{"formula": "O vacancy near the interface of SiO2 on Si3N4 (model 2)", "case": "interface 1, depth 4.2 Å into a-SiO2, 2 silicon neighbors", "xc": "r2SCAN meta-GGA", "remark": "one site in one model; a metastable level in HSE06; the same calculation in HSE06 missed its lab check", "ε(+2/+1) − E_VBM, a-Si3N4 [eV]": 0.51}